{"compound": "α-quartz GeO2", "system": "point defect S_O, net charge 0 e", "method": "r²SCAN", "remark": "such values missed their lab check", "Ge 2p core-electron binding energy shift ΔCEBE referenced to defect-free bulk (initial-state model, mean of 2 atoms at a distance of 2.2 Å from the defect centre) [eV]": 0.12, "initial-state O 1s core-level shift (CLS, binding-energy scale) from the perfect lattice for one atom in the shell 3.0 Å from the defect center, ranked 3rd of the shell's 3 site classes by decreasing value [eV]": -0.17, "initial-state O 1s core-level binding energy shift relative to the pristine crystal for an atom 3.0 Å from the defect center (2nd highest value among 3 inequivalent site types at that distance) [eV]": -0.09, "initial-state O 1s BE shift vs. pristine bulk (one atom at 3.0 Å from the defect center, highest-valued of 3 distinct environments there) [eV]": 0.00, "O 1s BE(defective) − BE(pristine), initial state only, 2-atom mean for the lower-valued of 2 kinds of site at 3.1 Å from the defect centre [eV]": -0.08, "O 1s BE(defective) − BE(pristine), initial state only, single atom, higher-valued of 2 kinds of site at 3.1 Å from the defect centre [eV]": 0.03}
{"compound": "zinc-blende GaP", "space_group": "F-43m", "system": "H on P's site, in the growth that favours it most, with chemical potentials relative to the elements of -0.71 eV for H and -1.05 eV for P", "method": "r²SCAN with HSE06 band edges", "remark": "not checked against measurements", "defect formation energy of the +2 charge state for EF at the valence band edge [eV]": 1.64, "defect formation energy of the +1 charge state for EF at the valence band edge [eV]": 2.46, "defect formation energy of the 0 charge state for EF at the valence band edge [eV]": 3.12, "defect formation energy of the -1 charge state for EF at the valence band edge [eV]": 4.63, "defect formation energy of the -2 charge state for EF at the valence band edge [eV]": 6.36, "defect formation energy E^f for a mid-gap Fermi level [eV]": 3.12}